{"compound": "B2 Mg1 O6 Ti1", "space_group": "R-3", "method": "DFT (LDA)", "volume [Å³/atom]": 8.8}